Simulation summary

Formula	Symmetry	Case	Functional	Remark	Result
SiO₂ on the Si₃N₄ substrate in model 2	-	O atom (bonded to 2 Si at 1.69 to 1.70 Å with an angle of 115°; 2.3 Å from the defect's centre; 2.1 Å into the amorphous Si3N4 from the interface) at a Si dangling bond (backed by three N) (charge 0; spin moment 1 μB; 2.3 Å into the amorphous Si3N4 from the interface) in a stack	HSE06 ΔSCF	atoms' shifts narrowly missed their lab check; one small model of the interface; the mean of any spin-split line; includes this model's interface dipole	O 1s CLS vs. mean BE inside defect-free a-SiO₂ -0.73 eV
HfO2/SiO2 on Si(001) (model 2)	-	mean line of the regular Si atoms inside the amorphous SiO2 on the channel's upper face in a stack	HSE06 ΔSCF	one small model of the interface; includes this model's interface dipole	binding-energy separation between the Si 2p core level and the VBM of Si (calibrated with one measured line) 103.21 eV
Pd adatom on a free-standing 1H-TaS₂ monolayer with a V_S2 column vacancy (top and bottom S of the same column missing)	-	-	rev-vdW-DF2	the same calculation in r2SCAN+rVV10 missed its lab check	adsorption energy at the most stable site, relative to the isolated atom (positive = bound) 4.78 eV; energy of the transition state for crossing the sheet, with the free atom as zero -3.53 eV; most favorable site energy measured from bulk palladium -0.76 eV; transition-state energy of through-layer migration, bulk palladium as reference 0.49 eV; ΔE at the most stable site, relative to an adatom on the defect-free sheet -1.65 eV; transition-state energy for passing through the sheet, relative to an adatom on the pristine sheet -0.40 eV
the bcc Mo(110) / CsCl-type OsSi(110) junction	-	listed from the bottom up, matched at 11:6 surface cells, strained by up to 1.4%, each crystal's close-packed rows turned from the last one's by 9°	r2SCAN + Landauer transport	this method missed its lab check on sharp joins of pure metals; an idealized interface	specific resistance (resistance × area) 3.45 fΩ m²; mean electron reflection probability for incidence from the lower Mo 83.4 %; mean electron reflection probability for incidence from the upper OsSi 53.0 %; ballistic Landauer conductance per unit area 0.1978 ×10¹⁵ S/m²
amorphous Al2O3 with 7.2 OH per nm²	-	RuO4 adsorbed, 1.11 nm² cell	rev-vdW-DF2//r2SCAN+rVV10	not checked against measurements; includes a surface proton's move; one patch of a glass that a learned potential made; the slab has a lower form	ΔE_ads for the molecularly adsorbed state (negative = stable) -0.70 eV
product complex (PC) for the ligand exchange BBr₃(g) + AlH(CH₃)₂(g) → BHBr₂(g) + Al(CH₃)₂Br(g)	-	spin multiplicity 1	ωB97X-D3(BJ)	-	boron–bromine distance for the bond that the reaction cleaves 2.10 Å; B–Br Mayer BO (bond cleaved in the reaction) 0.83; aluminum–hydrogen distance for the bond that the reaction cleaves 3.48 Å; Al–H Mayer BO (bond cleaved in the reaction) 0.00; r(B–H) for the bond made in the reaction 1.19 Å; B-H MBO (bond formed on reaction) 1.00
alpha-quartz SiO₂	P3₂21	As_O defect	r2SCAN	-	number of unpaired electrons (q = +4) 1; number of unpaired electrons (q = +3) 0.0; number of unpaired electrons (q = +2) 1; number of unpaired electrons (q = +1) 0.0; number of unpaired electrons (q = 0) 1; number of unpaired electrons (q = -1) 0.0
hexagonal O1 Zn1	P6₃mc	slip by 1/3[11̄00] on the (0001) plane, glide set, 2% biaxial compressive strain in the slip plane	LDA on r2SCAN geometries	not checked against measurements	γ_usf with in-plane atomic positions held fixed and relaxation along the plane normal 1121 mJ/m²; generalized stacking fault energy (GSFE) at the end of the slip path, relaxed only normal to the fault plane 36.5 mJ/m²
vacant O site in amorphous In–Ga–Zn oxide (In:Ga:Zn = 1:1:4)	-	-	r2SCAN + transition-state theory	a learned potential made the glass; not checked against measurements	sample-to-sample standard deviation of the diffusion activation energy, charge +2, 100–400 °C 0.12 eV
gas-phase ion-pair formation e⁻ + InCl2(NEtMe) → InCl2⁻ + NEtMe⁺ (rearranged) + e⁻	-	-	B2GP-PLYP-D3(BJ)//ωB97X-D3(BJ)	not checked against measurements	thermodynamic threshold energy at 0 K 4.24 eV
cleavage by HF in water of the Si–N bond of a corner SiF-NH unit in the silicon nitride cage cluster Si₄(NH)₆ with its remaining corners capped by H	-	plus 3 explicit H2O, etchant conc. 1 M, proceeding associatively	r2SCAN-D4/SMD//B3LYP-D4	this method missed its lab check	ΔG(separated reactants → reactant complex) at 25 °C 11.7 kJ mol⁻¹; ΔG_TS1 relative to the sum of the isolated reactants (Si–F bond making, T = 25 °C) 30.5 kJ mol⁻¹; Gibbs free energy at 25 °C of adduct intermediate Int1 referenced to the infinitely separated reactants -51.3 kJ mol⁻¹; G_rel of intermediate 2 (adduct, 25 °C, reference: reactants at infinite separation) -47.2 kJ mol⁻¹; Gibbs free energy of the product complex relative to the separated reactants at 25 °C -126.3 kJ mol⁻¹
an adlayer of Al(CH3) on Mo(321)	-	1.11 nm² cell	rev-vdW-DF2	a forced packing, past saturation	WF at 13.5 per nm² 4.31 eV; Bader net charge per adsorbed species (mean) at 13.5/nm² 0.37 e
clean germanium (111) surface with a 2×2 array of adatoms	-	reaction PH3(g) → PH2* + H* (dissociative adsorption; PH2 goes to the Ge rest atom and H to the Ge adatom) at an adatom and the nearest rest atom (bare Ge and bare Ge), A = 1.66 nm² per surface cell	rev-vdW-DF2//r2SCAN+rVV10	r2SCAN+rVV10 missed its lab check on barriers	activation barrier relative to the adsorbed state 0.30 eV; ΔE‡ measured from the infinitely separated reactants 0.21 eV; reverse barrier 0.82 eV; overall barrier height, largest energy difference between any state and a later, higher one 0.30 eV
gaseous ZrH2	-	name: zirconium dihydride	CCSD(T)//ωB97X-D3(BJ)	not checked against measurements; spin-contaminated	EA_v 0.75 eV
tetragonal N1 Ti2	P4₂/mnm	Ni diffusing by the vacancy mechanism, replacing titanium, with a titanium-site vacancy as its partner	PBEsol on r2SCAN geometries	not checked against measurements	solute–vacancy binding enthalpy at 0 K (positive when the pair is bound) 0.53 eV
4H-SiC	-	Vac_C–Ti_Si center, 4H polytype, charge -1, spin 1/2, on the hexagonal site of C and the quasi-cubic site of Si, about Cs symmetry, nucleus: C with 4 Si at 1.88 to 1.90 Å, 6.33 Å from the atom with the most spin, mean of 2 alike	DD-PBE0 on HSE06 geometries	-	A_iso(¹³C) 6.51 MHz; ¹³C anisotropic hyperfine parameter b (A∥ = a + 2b) 0.87 MHz; N↑ − N↓ in the atom's Voronoi cell 0.009 electrons
solid Si3O3Cl6 (SMILES Cl[Si]1(Cl)O[Si](Cl)(Cl)O[Si](Cl)(Cl)O1)	-	molecular solid, P1̄, 2 f.u. per primitive cell	rev-vdW-DF2	-	average Si–Cl bond length 2.025 Å; average Si–O bond length 1.641 Å; closest approach of chlorine atoms in different molecules 3.51 Å; minimum intermolecular Si–O distance 3.73 Å; minimum intermolecular Cl–Si distance 4.14 Å
amorphous mixed oxide of indium, gallium and zinc in the atomic proportions 3:1:2	-	In atom (bonded to 5 O; to 6 O without the defect; 2.52 Å from the defect) at an O vacancy (charge 0; the missing O was bonded to 1 In, 1 Ga and 2 Zn; nearest metals Ga at 1.8 Å, Zn at 1.9 Å, Zn at 2.4 Å, In at 2.5 Å and In at 3.4 Å)	r2SCAN	such values missed their lab check, which had only other elements; a learned potential made the glass	indium-115 quadrupolar coupling C_Q 333 MHz; asymmetry ηQ of the quadrupole coupling tensor 0.83
zinc-blende AlAs	F-43m	H on As's site, neutral, H relaxed off the site, like an interstitial beside a vacancy	HSE06	-	interatomic distance from H to each of its 2 nearest Al among the neighbours of H and of its original site 1.84 Å; H–Al bond-stretching force constant k (2 closest Al among the neighbours of H and of its original site) 1.1 eV/Å²; H–Al distance (3rd to 4th nearest Al among the neighbors of H and of its initial site) 3.24 Å; H–Al bond-stretching force constant (3rd to 4th closest Al atoms among the neighbours of H and of its original site) 0.1 eV/Å²; interatomic distance from H to each of its 4 nearest As among the neighbours of H and of its original site 3.24 Å; H–As bond-stretching force constant k (4 closest As among the neighbours of H and of its original site) 0.8 eV/Å²
dissociative ionization of gaseous ZrS₂ into ZrS + S⁺ + 2 e⁻ by electron impact	-	-	B2GP-PLYP-D3(BJ)//ωB97X-D3(BJ)	not checked against measurements; a ground state's spin is unsure	thermodynamic threshold energy at 0 K 15.44 eV
clean (111) surface of copper	-	reaction Hf(NMe2)4 → C8H23HfN4* + H* (by C-H scission; Hf(NMe2)4 = tetrakis(dimethylamido)hafnium) at a full inhibitor layer of 1,3-dimethylimidazol-2-ylidene (bound by IMe → C5H7N2* + ½ H2; 3.4 per nm²), less one molecule per cell,, A = 1.48 nm² per cell	r2SCAN+rVV10	not checked against measurements; a product has no bond to the surface, and might desorb; the inhibitors move aside, over an unknown barrier	reaction energy from the separated reactants to the adsorbed products 0.25 eV
dissociation of adsorbed SiClF₃ into adsorbed SiF₃ and Cl on the Co/Si-terminated CoSi(100) surface	-	-	r2SCAN+rVV10//rev-vdW-DF2	not checked against measurements; the slab's lower magnetic state isn't used	ΔrE for separately adsorbed species -1.00 eV
near-interfacial V_O defect containing 2 added H atoms, a-Al₂O₃ on a-SiO₂	-	0.6 Å deep in a-Al₂O₃, measured from interface 1	HSE06	one site in one model; the passivant doesn't stay bonded at the defect; its depth differs with its charge	total spin moment in charge state +4 0.00 μB
methylated silica glass (SiCOH) with three Si atoms for every two methyl groups (simulation cell Si₂₇C₁₈O₄₅H₅₄)	-	one H2O molecule, at the bottleneck of one simulation cell, centered 2 Å from the nearest atom of the unperturbed glass, shortest guest–host contact H···H 2.08 Å	r2SCAN+rVV10	not checked against measurements; the glass is a bond-switching model; a lower path may be missing	activation energy for permeation, from the gas phase to the top of the easiest path through the glass -0.08 eV; energy barrier for diffusion along the easiest path through the glass (highest point minus lowest-energy site) 0.50 eV; zero-point energy correction to the permeation barrier 0.06 eV
gas-phase reaction BCl2Br → BCl2 + Br	-	-	a collision-limit estimate on r2SCAN-D4//PBE0-D3(BJ)	not checked against measurements	log10 of the upper limit to the high-pressure-limit rate constant (s⁻¹) at 200 °C -27.7; log10 of the upper limit to the high-pressure-limit rate constant (s⁻¹) at 300 °C -20.0; log10 of the upper limit to the high-pressure-limit rate constant (s⁻¹) at 400 °C -14.5
unsupported 8-cation-layer (101) slab cleaved from ferroelectric o-Hf₀.₅Zr₀.₅O₂ (Pca21)	-	bare slab strained biaxially to +3%, with c as the polar axis and Hf planes alternating with Zr planes	HSE06 on r2SCAN+rVV10 geometries	not checked against measurements	ΔE_bulk of the parent crystal at the same strain vs. the strain-free m-phase (P21/c) 127.5 meV per cation
gaseous YMe2	-	name: dimethylyttrium	ωB97X-D3(BJ)	-	r(Y-C) (center to ligand) 2.327 Å; ∠C–Y–C 114 deg
the gas-phase reaction CH3CH2OH + Si(NH2)(OSiH3)3 → NH3 + Si(OSiH3)3(OCH2CH3)	-	second reactant: a molecular model of an amino group on oxide; surface modeled: silicon oxynitride	ωB97X-D3(BJ)	-	length of the reacting H–O bond in the first reactant 0.96 Å; Mayer bond order of the reacting H-O bond in the first reactant 0.98; r(Si-N) for the reacting bond of reactant 2 1.70 Å; Si–N Mayer bond order in the second reactant (reacting bond) 1.31; Hirshfeld partial charge on Si at the reaction site of the second reactant 0.58 e
amorphous InGaZnO4 of low density (5.24 g/cm³)	-	O atom (bonded to 1 In, 1 Ga and 1 Zn; to 2 In, 1 Ga and 1 Zn without the defect; 3.16 Å from the defect) at interstitial H (charge -1; as H on metal; nearest metals Ga at 1.6 Å, In at 2.0 Å, Ga at 2.9 Å, Ga at 3.1 Å and Ga at 3.1 Å)	HSE06 on r2SCAN geometries	such values missed their lab check; a learned potential made the glass; usually not the lowest form at this charge	electric quadrupole coupling constant C_Q of the O-17 nucleus 3.41 MHz
first transition state in the aqueous cleavage of the Ge-H bond of GeH(SiH3)(OH)-H (a cluster model of SiGe) by OH⁻	-	3 further explicit waters, etchant at 1 mol/L, associative path; at this point: Ge-O forms and H transfer	ωB97M-V/SMD//B3LYP-D4	-	Wiberg bond index of the Ge–H bond to the leaving group 0.94; IAO partial charge of the central Ge 0.64 e; IAO-derived partial atomic charge on the H being displaced -0.10 e; WBI(Ge–O, forming) 0.21
amorphous mixed oxide of indium, gallium and zinc in the atomic proportions 1:4:1	-	Ga atom (bonded to 4 O; 3.15 Å from the defect) at interstitial H (charge -1; as H on metal; nearest metals Ga at 1.6 Å, Ga at 2.9 Å, Ga at 3.1 Å, In at 3.2 Å and In at 3.2 Å)	r2SCAN	such values missed their lab check; a learned potential made the glass; usually not the lowest form at this charge; includes a lasting rearrangement of the glass	⁷¹Ga C_Q 11.0 MHz; asymmetry ηQ of the quadrupole coupling tensor 0.84
amorphous HfO₂ with 6.7 OH/nm²	-	HfI4 adsorbed on a full inhibitor layer of bis(dimethylamino)dimethylsilane (bound by SiMe2(NMe2)2 + H* → SiC4H12N* + C2H7N; 1.7 per nm²), less one molecule per cell,, A = 1.19 nm² per cell	transition-state theory on optB88-vdW//r2SCAN+rVV10	not checked against measurements; one patch of a glass that a learned potential made; with estimated vibrations	Arrhenius activation energy of molecular desorption at 250 °C 1.31 eV; log10 of the molecular desorption rate constant in s⁻¹ at 150 °C 3.6; log10 of the molecular desorption rate constant in s⁻¹ at 250 °C 6.6; log10 of the molecular desorption rate constant in s⁻¹ at 350 °C 8.6